DFT results

crystal; symmetry; functional; atomic volume [Å³/atom]
Cu₃AgBr₄; P4̄3m; r2SCAN; 24